Simulation summary

crystal	symmetry	functional	result
K₂NpPuTe₄	P2/m, No. 10	r2SCAN+rVV10 shifted to the HSE06 gap	refractive index for 589 nm light polarised at an angle of 4° to the a-axis 1.94; refractive index at 589 nm approximately along c* 2.49; nb(589 nm) 3.09
K2AgBi	Cmcm	r2SCAN shifted to the HSE06 gap + spin-orbit coupling	refractive index at 589 nm for light polarized along a 2.93; nb(589 nm) 4.49; refractive index nc at 589 nm 3.63